First-principles data

| crystal | system | theory | remark | result |
|---|---|---|---|---|
| encounter complex for gas-phase conversion of Rh(CH2CHCH2)3 and Al(CH3)3 into Rh(CH2CHCH2)2(CH3) and Al(CH2CHCH2)(CH3)2 by ligand exchange | singlet state | ωB97X-D3(BJ) | - | Rh-C bond length (bond that breaks during the reaction) 2.17 Å; MBO of the Rh–C bond that breaks in the reaction 1.80; Al-C bond length (bond that breaks during the reaction) 1.99 Å; MBO of the Al–C bond that breaks in the reaction 1.08; Rh–C separation for the bond created by the reaction 3.91 Å; Mayer bond order (MBO) of the Rh–C bond created during the reaction 0.00 |
| lone Zn atom on a free-standing graphene membrane with a divacancy, 4 of its perimeter carbon atoms being replaced by O | - | rev-vdW-DF2 on r²SCAN+rVV10 geometries | the same calculation in r2SCAN+rVV10 missed its lab check | binding energy at the most stable site, relative to the free atom (positive = bound) 0.13 eV; energy at the penetration transition state, referenced to the free atom 3.08 eV; most favourable site energy, adatom on the perfect sheet taken as zero 0.00 eV; energy of the penetration transition state referenced to the adatom on the pristine sheet 3.20 eV |